Relaxed structures from a DFT study of Sn on Cd's site at the Te core of the 30° Shockley partial in CdTe (F-43m)

They can include metastable forms and reference structures, such as a clean host or a free molecule. Learned potentials proposed many of the starting structures, and made any amorphous part.

The defect in the dipole's cell (Cd287SnTe288), relaxed in r2SCAN:
576
Lattice="24.8616 -22.7179 1.0841 23.4425 22.7179 -1.3517 0 0 18.5481" pbc="T T T"
Cd 33.185 11.865 -0.678
Te 14.407 10.867 -0.643
Te 30.525 10.882 -0.558
Te 19.842 7.083 -0.466
Cd 30.547 8.057 -0.529
Te 22.493 10.861 -0.48
Cd 17.095 11.786 -0.536
Cd 25.168 11.81 -0.487
Te 17.124 14.648 -0.542
Te 25.179 14.649 -0.468
Cd 19.818 15.571 -0.47
Cd 27.858 15.614 -0.517
Te 27.893 7.085 -0.45
Cd 22.514 8.016 -0.433
Te 19.881 18.422 -0.393
Te 27.899 18.447 -0.439
Cd 22.579 19.383 -0.381
Cd 27.959 4.253 -0.349
Te 30.869 -0.513 -0.122
Cd 25.496 0.464 -0.131
Cd 33.478 0.512 -0.124
Cd 17.45 0.387 -0.034
Te 28.416 -4.269 0.076
Cd 31.093 -3.353 0.118
Cd 22.994 -3.307 0.06
Te 36.614 -4.203 0.211
Te 33.909 -8.03 0.252
Cd 36.594 -7.089 0.334
Cd 15.039 -3.215 0.317
Cd 12.416 -7.066 0.573
Te 12.392 -4.269 0.609
Cd 39.325 -3.38 0.608
Te 9.742 -8.04 0.711
Cd 7.139 -3.29 0.831
Te 47.597 -0.49 0.84
Te 7.266 -0.456 0.943
Te 39.589 -0.502 0.903
Cd 44.951 0.476 0.907
Cd 4.626 0.503 1.054
Te 4.906 3.332 1.325
Cd 7.637 4.243 1.34
Cd 39.962 4.367 1.317
Te 39.943 7.166 1.391
Te 7.668 7.101 1.461
Cd 37.227 0.753 1.569
Te 37.258 3.507 1.638
Cd 10.367 8.021 1.607
Cd 34.543 8.124 1.622
Te 34.538 10.932 1.631
Te 13.15 3.209 1.689
Cd 13.068 11.811 1.668
Cd 15.805 4.197 1.835
Te 15.776 7.063 1.763
Te 31.906 7.111 1.786
Cd 18.455 7.993 1.838
Te 18.449 10.851 1.785
Te 26.512 10.867 1.831
Cd 21.132 11.786 1.833
Cd 29.181 11.831 1.767
Te 21.157 14.635 1.847
Te 29.184 14.66 1.795
Cd 31.936 4.291 1.874
Te 23.874 7.084 1.893
Cd 26.54 8.033 1.869
Cd 23.841 15.588 1.853
Te 23.896 18.43 1.931
Cd 26.583 19.406 1.888
Cd 13.661 0.342 1.987
Te 21.296 3.307 1.982
Te 29.312 3.289 1.977
Cd 23.955 4.246 1.996
Te 26.861 -0.493 2.198
Te 34.863 -0.504 2.206
Cd 21.513 0.475 2.19
Cd 29.509 0.463 2.181
Te 18.875 -0.478 2.275
Cd 24.419 -18.442 2.437
Te 24.367 -4.253 2.382
Cd 19 -3.302 2.448
Cd 27.038 -3.328 2.381
Te 21.728 -19.414 2.509
Te 24.481 -15.605 2.527
Cd 27.173 -14.662 2.505
Te 27.18 -11.817 2.53
Te 21.778 -8.023 2.531
Te 29.848 -8.044 2.507
Cd 24.45 -7.087 2.486
Te 32.487 -4.267 2.453
Cd 35.177 -3.373 2.495
Cd 19.185 -14.614 2.612
Te 19.151 -11.797 2.647
Cd 21.827 -10.85 2.562
Cd 29.871 -10.896 2.553
Cd 16.42 -7.093 2.647
Cd 32.533 -7.13 2.566
Te 16.363 -4.283 2.591
Te 35.242 -11.834 2.653
Te 37.941 -8.034 2.671
Cd 13.775 -10.856 2.821
Te 13.756 -8.047 2.866
Cd 40.64 -7.144 2.859
Te 40.695 -4.277 2.926
Cd 8.415 -7.085 3.039
Cd 43.411 -3.36 3.01
Cd 11.122 -3.281 2.965
Te 8.443 -4.267 3.125
Te 11.197 -0.474 3.211
Te 43.595 -0.51 3.213
Cd 40.983 0.515 3.226
Cd 8.589 0.541 3.262
Te 3.282 -0.471 3.366
Cd 0.634 0.485 3.435
Te 41.196 3.316 3.622
Te 8.969 3.343 3.686
Cd 38.6 8.096 3.72
Cd 11.736 4.189 3.933
Te 11.706 7.057 3.932
Te 35.91 7.201 3.928
Cd 35.859 4.407 3.97
Te 14.406 10.84 3.993
Cd 33.185 11.863 3.959
Cd 14.402 7.963 4.077
Cd 30.549 8.056 4.108
Te 30.524 10.88 4.08
Cd 17.09 11.77 4.1
Cd 25.157 11.804 4.149
Te 17.12 14.633 4.094
Cd 27.85 15.611 4.119
Te 17.225 3.292 4.195
Te 33.288 3.313 4.198
Te 19.822 7.077 4.172
Te 27.894 7.084 4.189
Cd 22.497 8.01 4.203
Te 22.48 10.854 4.156
Te 25.171 14.643 4.168
Cd 19.812 15.561 4.166
Te 19.874 18.413 4.243
Te 27.892 18.443 4.195
Te 25.314 3.295 4.325
Cd 19.891 4.231 4.278
Cd 27.963 4.254 4.291
Cd 22.57 19.377 4.254
Te 14.914 -0.501 4.488
Te 22.87 -0.48 4.521
Te 30.863 -0.511 4.517
Cd 25.519 0.465 4.514
Cd 33.474 0.509 4.513
Cd 17.532 0.481 4.601
Cd 28.433 -18.449 4.732
Te 28.409 -4.268 4.713
Cd 23.018 -3.311 4.704
Te 25.729 -19.401 4.752
Cd 20.44 -18.428 4.836
Te 28.499 -15.604 4.823
Cd 23.161 -14.644 4.85
Cd 25.836 -10.873 4.847
Te 25.799 -8.032 4.811
Cd 28.48 -7.114 4.818
Te 20.362 -4.258 4.764
Te 36.614 -4.205 4.849
Cd 31.086 -3.351 4.754
Te 20.478 -15.6 4.926
Cd 31.202 -14.686 4.869
Te 23.153 -11.809 4.882
Te 31.216 -11.829 4.879
Te 33.909 -8.04 4.896
Cd 20.433 -7.082 4.857
Cd 15.025 -3.285 4.91
Cd 17.811 -10.861 4.977
Cd 33.909 -10.91 4.976
Te 17.773 -8.046 4.957
Cd 36.591 -7.091 4.975
Te 15.137 -11.814 5.113
Cd 12.42 -7.099 5.201
Cd 39.325 -3.382 5.247
Te 9.739 -8.042 5.349
Te 12.395 -4.296 5.271
Cd 7.135 -3.296 5.454
Te 39.592 -0.503 5.541
Te 47.583 -0.495 5.473
Cd 44.94 0.476 5.543
Te 7.251 -0.463 5.567
Cd 12.454 0.291 5.728
Cd 4.616 0.498 5.701
Te 4.895 3.327 5.968
Cd 7.627 4.235 6.022
Cd 39.961 4.371 5.956
Te 39.939 7.171 6.031
Te 7.669 7.091 6.111
Cd 37.231 0.753 6.206
Te 13.038 3.146 6.236
Te 37.259 3.507 6.275
Cd 10.39 7.951 6.278
Cd 34.542 8.11 6.257
Te 34.538 10.917 6.262
Cd 13.061 11.792 6.3
Te 15.738 6.972 6.401
Te 31.903 7.101 6.422
Te 18.429 10.815 6.422
Cd 29.17 11.819 6.403
Te 29.171 14.646 6.429
Cd 15.738 4.072 6.482
Cd 31.937 4.283 6.511
Te 23.862 7.076 6.525
Cd 18.406 7.95 6.478
Cd 26.529 8.023 6.504
Te 26.501 10.857 6.465
Cd 21.11 11.763 6.471
Te 21.142 14.615 6.483
Cd 23.825 15.575 6.488
Cd 26.568 19.394 6.521
Te 21.273 3.3 6.612
Te 29.312 3.283 6.616
Cd 23.934 4.238 6.629
Te 23.882 18.418 6.566
Te 34.865 -0.503 6.842
Cd 21.514 0.469 6.828
Cd 29.506 0.458 6.826
Te 18.877 -0.477 6.913
Te 26.857 -0.496 6.852
Te 24.367 -4.254 7.037
Cd 27.039 -3.331 7.025
Te 21.725 -19.415 7.146
Cd 24.416 -18.443 7.077
Cd 27.168 -14.661 7.143
Te 29.846 -8.044 7.142
Cd 24.447 -7.089 7.13
Te 32.485 -4.264 7.087
Cd 35.175 -3.372 7.131
Cd 18.988 -3.305 7.068
Te 24.478 -15.606 7.163
Te 27.176 -11.818 7.166
Cd 29.866 -10.897 7.193
Cd 21.823 -10.847 7.206
Te 21.772 -8.019 7.187
Cd 32.528 -7.125 7.199
Te 16.356 -4.285 7.223
Cd 19.182 -14.61 7.255
Te 35.246 -11.886 7.296
Te 19.146 -11.792 7.298
Te 37.939 -8.05 7.305
Cd 16.427 -7.089 7.276
Cd 13.785 -10.902 7.443
Te 13.778 -8.098 7.472
Cd 40.637 -7.155 7.494
Te 40.693 -4.286 7.563
Cd 43.409 -3.364 7.648
Cd 11.074 -3.254 7.59
Cd 8.402 -7.1 7.679
Te 8.415 -4.285 7.76
Te 43.596 -0.514 7.854
Cd 8.645 0.396 7.9
Cd 40.985 0.514 7.865
Te 3.252 -0.481 7.996
Te 11.238 -0.525 8.059
Cd 0.611 0.484 8.068
Te 8.942 3.25 8.337
Te 41.194 3.316 8.259
Cd 38.599 8.103 8.364
Cd 11.711 3.998 8.587
Cd 35.861 4.408 8.607
Te 11.716 6.926 8.584
Te 35.911 7.201 8.567
Te 14.398 10.816 8.624
Cd 33.176 11.832 8.591
Cd 14.378 7.937 8.698
Cd 30.541 8.038 8.743
Te 30.513 10.86 8.713
Cd 17.081 11.755 8.734
Te 17.116 14.621 8.729
Cd 27.835 15.599 8.75
Te 17.186 3.228 8.835
Te 33.29 3.313 8.837
Te 19.806 7.056 8.803
Te 27.885 7.072 8.823
Cd 22.481 7.994 8.836
Te 22.469 10.839 8.791
Cd 25.145 11.792 8.783
Te 25.157 14.631 8.802
Cd 19.808 15.555 8.802
Te 27.872 18.43 8.828
Te 14.852 -0.569 8.938
Cd 19.837 4.204 8.9
Cd 27.953 4.242 8.926
Te 19.873 18.408 8.88
Cd 22.57 19.375 8.893
Te 25.301 3.286 8.955
Te 22.831 -0.478 9.184
Te 30.87 -0.514 9.156
Cd 17.429 0.369 9.238
Cd 25.488 0.456 9.16
Cd 33.48 0.509 9.151
Cd 22.995 -3.309 9.347
Te 25.726 -19.403 9.391
Cd 28.432 -18.451 9.378
Te 25.803 -8.037 9.449
Te 28.415 -4.271 9.352
Te 20.33 -4.235 9.417
Cd 31.091 -3.354 9.394
Cd 20.439 -18.432 9.474
Te 28.495 -15.605 9.461
Cd 31.198 -14.69 9.513
Cd 23.162 -14.648 9.488
Te 23.155 -11.814 9.519
Te 31.215 -11.832 9.516
Cd 25.837 -10.877 9.486
Te 33.907 -8.039 9.526
Cd 20.415 -7.061 9.505
Cd 28.483 -7.116 9.456
Te 36.613 -4.207 9.484
Te 20.478 -15.604 9.564
Cd 33.907 -10.906 9.593
Cd 17.8 -10.837 9.622
Te 17.751 -8.019 9.616
Cd 36.591 -7.093 9.606
Cd 15.041 -3.262 9.579
Te 15.131 -11.806 9.765
Cd 12.432 -7.196 9.804
Te 12.433 -4.412 9.813
Cd 39.324 -3.383 9.881
Te 9.73 -8.077 9.979
Cd 7.113 -3.297 10.085
Te 47.59 -0.498 10.122
Te 7.182 -0.47 10.2
Te 39.591 -0.504 10.177
Cd 44.946 0.472 10.184
Cd 4.562 0.501 10.331
Te 4.9 3.325 10.611
Cd 39.96 4.371 10.594
Cd 7.647 4.209 10.668
Te 7.671 7.072 10.745
Te 39.937 7.172 10.672
Cd 37.231 0.753 10.845
Te 37.258 3.507 10.914
Cd 10.38 7.973 10.853
Cd 34.541 8.111 10.895
Te 34.535 10.918 10.903
Cd 13.064 11.795 10.927
Te 13.107 3.144 10.976
Te 15.758 7.03 11.035
Cd 29.156 11.787 11.038
Cd 15.76 4.158 11.108
Cd 31.935 4.283 11.148
Te 31.902 7.101 11.06
Cd 18.437 7.972 11.117
Cd 26.521 8.007 11.139
Te 18.439 10.832 11.059
Te 26.486 10.841 11.1
Cd 21.121 11.773 11.109
Te 21.148 14.623 11.12
Te 29.136 14.612 11.063
Cd 23.832 15.579 11.127
Cd 13.582 0.259 11.242
Te 21.256 3.296 11.231
Te 23.854 7.065 11.157
Te 23.887 18.421 11.205
Cd 26.575 19.396 11.16
Te 29.309 3.283 11.251
Cd 23.923 4.225 11.259
Te 26.862 -0.499 11.48
Te 34.866 -0.505 11.481
Cd 21.437 0.465 11.484
Cd 29.509 0.459 11.458
Te 18.779 -0.458 11.606
Cd 24.414 -18.444 11.715
Te 24.368 -4.258 11.666
Te 32.488 -4.269 11.726
Cd 18.975 -3.282 11.739
Cd 27.038 -3.333 11.659
Te 21.725 -19.418 11.784
Te 24.479 -15.607 11.802
Cd 27.17 -14.663 11.785
Te 27.179 -11.819 11.805
Cd 21.823 -10.851 11.839
Cd 29.869 -10.898 11.83
Te 21.775 -8.024 11.813
Te 29.849 -8.046 11.781
Cd 24.449 -7.092 11.764
Cd 32.533 -7.132 11.837
Cd 35.178 -3.374 11.767
Cd 19.18 -14.612 11.889
Te 35.246 -11.872 11.913
Te 19.145 -11.795 11.929
Te 37.939 -8.047 11.937
Cd 16.4 -7.063 11.94
Te 16.328 -4.246 11.908
Cd 13.781 -10.887 12.099
Te 13.757 -8.081 12.142
Cd 40.638 -7.151 12.126
Cd 11.054 -3.594 12.132
Te 11.055 -0.811 12.091
Te 40.693 -4.283 12.198
Cd 8.368 -7.174 12.307
Cd 43.41 -3.364 12.284
Te 8.344 -4.363 12.386
Te 43.595 -0.514 12.492
Cd 8.595 0.48 12.486
Cd 40.984 0.514 12.501
Te 3.269 -0.481 12.661
Cd 0.625 0.483 12.719
Te 41.194 3.316 12.897
Te 9.054 3.278 12.97
Cd 38.596 8.106 13.004
Cd 35.859 4.409 13.246
Te 11.719 7.075 13.203
Te 35.909 7.203 13.206
Cd 33.177 11.838 13.233
Cd 11.838 4.212 13.287
Cd 14.412 7.989 13.342
Te 14.411 10.862 13.261
Te 19.828 7.076 13.444
Cd 30.542 8.042 13.382
Te 22.483 10.853 13.428
Te 30.515 10.865 13.353
Cd 17.097 11.784 13.369
Cd 25.159 11.803 13.422
Te 17.123 14.645 13.365
Te 25.17 14.642 13.442
Cd 19.818 15.567 13.439
Cd 27.848 15.609 13.393
Te 17.203 3.335 13.484
Te 33.288 3.313 13.475
Cd 19.887 4.223 13.541
Te 27.886 7.075 13.459
Cd 22.502 8.008 13.473
Te 19.878 18.418 13.517
Te 27.892 18.442 13.467
Cd 22.576 19.378 13.532
Te 25.301 3.29 13.588
Cd 27.952 4.245 13.561
Te 22.847 -0.483 13.789
Te 30.868 -0.513 13.792
Cd 25.499 0.461 13.783
Cd 33.479 0.51 13.788
Te 14.672 -0.425 13.862
Cd 17.352 0.526 13.91
Te 25.729 -19.402 14.028
Cd 28.433 -18.45 14.014
Te 20.347 -4.254 14.043
Te 28.414 -4.269 13.988
Cd 31.091 -3.352 14.028
Cd 23.005 -3.313 13.98
Cd 20.438 -18.431 14.11
Te 28.503 -15.605 14.1
Cd 31.21 -14.692 14.148
Cd 23.16 -14.647 14.124
Cd 25.836 -10.875 14.122
Te 25.803 -8.036 14.085
Cd 20.424 -7.079 14.134
Cd 28.483 -7.114 14.091
Te 36.614 -4.208 14.121
Te 20.477 -15.604 14.199
Te 23.154 -11.813 14.154
Te 31.22 -11.834 14.151
Cd 33.915 -10.92 14.231
Te 17.76 -8.034 14.24
Te 33.912 -8.048 14.163
Cd 36.593 -7.094 14.241
Cd 14.929 -3.235 14.195
Cd 17.802 -10.85 14.255
Te 15.129 -11.803 14.412
Cd 12.418 -7.162 14.483
Te 12.351 -4.362 14.515
Cd 39.325 -3.383 14.517
Te 9.725 -8.069 14.622
Sn 11.964 0.684 14.617
Cd 7.136 -3.293 14.727
Te 7.292 -0.462 14.848
Te 39.59 -0.504 14.813
Te 47.588 -0.495 14.761
Cd 44.944 0.474 14.821
Cd 4.651 0.495 14.967
Te 4.923 3.326 15.236
Cd 39.96 4.372 15.231
Cd 7.67 4.202 15.274
Te 39.939 7.172 15.309
Te 7.685 7.069 15.378
Cd 37.231 0.755 15.481
Cd 10.39 7.977 15.54
Cd 34.542 8.118 15.535
Te 34.537 10.925 15.544
Te 13.241 3.407 15.633
Te 37.258 3.509 15.551
Cd 13.065 11.808 15.571
Te 15.81 7.137 15.683
Te 31.903 7.106 15.698
Te 18.466 10.888 15.697
Te 26.506 10.861 15.739
Cd 21.151 11.804 15.747
Cd 29.175 11.821 15.676
Te 29.173 14.649 15.703
Cd 15.905 4.282 15.837
Cd 31.935 4.287 15.785
Te 23.869 7.079 15.798
Cd 18.49 8.039 15.757
Cd 26.535 8.026 15.777
Te 21.163 14.649 15.759
Cd 23.849 15.595 15.766
Te 23.902 18.435 15.843
Cd 26.591 19.405 15.798
Te 21.276 3.306 15.878
Te 29.309 3.287 15.887
Cd 23.939 4.239 15.898
Te 18.823 -0.466 16.148
Te 26.859 -0.495 16.113
Te 34.867 -0.503 16.118
Cd 21.47 0.471 16.081
Cd 29.508 0.461 16.095
Te 24.371 -4.256 16.303
Cd 18.95 -3.296 16.333
Cd 27.041 -3.329 16.296
Te 21.726 -19.416 16.419
Cd 24.415 -18.443 16.351
Te 24.48 -15.607 16.436
Cd 27.169 -14.66 16.416
Te 27.18 -11.817 16.439
Te 29.85 -8.042 16.415
Cd 24.45 -7.09 16.401
Te 32.489 -4.266 16.36
Cd 35.179 -3.373 16.404
Cd 19.182 -14.613 16.526
Cd 21.826 -10.851 16.477
Cd 29.87 -10.894 16.461
Te 21.777 -8.024 16.452
Cd 16.406 -7.059 16.548
Cd 32.535 -7.128 16.467
Te 16.308 -4.252 16.486
Te 35.249 -11.865 16.565
Te 19.149 -11.796 16.564
Te 37.941 -8.036 16.578
Cd 13.777 -10.866 16.742
Te 13.757 -8.059 16.799
Cd 40.641 -7.145 16.767
Te 40.695 -4.277 16.836
Cd 11.067 -3.291 16.823
Cd 8.404 -7.103 16.95
Cd 43.412 -3.361 16.922
Te 8.408 -4.285 17.035
Te 43.595 -0.511 17.13
Cd 40.983 0.513 17.137
Te 11.314 -0.54 17.171
Cd 8.706 0.414 17.189
Te 3.292 -0.471 17.275
Cd 0.642 0.485 17.345
Te 41.196 3.314 17.531
Te 9.009 3.272 17.605
Cd 38.598 8.111 17.639
Te 35.91 7.206 17.843
Cd 11.76 4.137 17.887
Cd 35.86 4.412 17.883
Te 11.717 7.035 17.878
Cd 14.395 7.993 17.985
Te 17.267 3.26 18.143
Te 33.289 3.316 18.111
Te 14.866 -0.524 18.214
Te 25.308 3.296 18.228
Cd 19.908 4.231 18.198
Te 22.841 -0.475 18.415
Cd 28.441 -18.451 18.635
Te 25.735 -19.4 18.661
Cd 20.44 -18.432 18.747
Te 28.501 -15.605 18.73
Te 25.806 -8.035 18.721
Cd 28.486 -7.114 18.728
Te 20.331 -4.24 18.658
Te 20.481 -15.605 18.834
Cd 31.203 -14.684 18.765
Cd 23.164 -14.648 18.761
Te 23.159 -11.814 18.79
Te 31.217 -11.827 18.784
Cd 25.84 -10.874 18.759
Cd 20.42 -7.065 18.767
Cd 33.907 -10.896 18.865
Cd 17.804 -10.843 18.886
Te 17.758 -8.027 18.862
Te 15.132 -11.798 19.045
